Calculated properties

| crystal | system | functional | remark | result |
|---|---|---|---|---|
| otherwise clean 2×1-reconstructed Si(001) under an in-plane strain of −3.0% | reaction SiH2* → SiH* + H* (decomposition of an adsorbed fragment; the group's H moves to a surface Si atom that is bonded to its site) bridging neighbouring atoms of two dimers in one row (Si and Si), in-plane supercell area 2.22 nm² | transition-state theory on RPBE//r2SCAN+rVV10 | r2SCAN+rVV10 missed its lab check on barriers; a spin crossing wasn't calculated; a state with two lone dangling bonds may have a lower, spin-polarized form | log10[k(400 °C)/s⁻¹] 7.5; log10[k(600 °C)/s⁻¹] 8.8; log10[k(800 °C)/s⁻¹] 9.6; log10[k(1000 °C)/s⁻¹] 10.1 |
| α-cristobalite SiO2(101) with 4.9 single silanols per nm² | etch step (*O)3SiH + HF(g) + H2O(g) → (*O)2SiHF + *OH + H2O(g) (HF breaking the Si-O back bond, with H2O as the proton's relay), 1.63 nm² cell | transition-state theory on HSE06-D3(BJ)//r2SCAN+rVV10 with a CCSD(T) cluster correction | r2SCAN+rVV10 missed its lab check on barriers; the products lie above the transition state | log₁₀[k(25 °C)/s⁻¹] for reaction from the adsorbed complex -9.9; log₁₀[k(250 °C)/s⁻¹] for reaction from the adsorbed complex -0.8; log₁₀[k(600 °C)/s⁻¹] for reaction from the adsorbed complex 4.1 |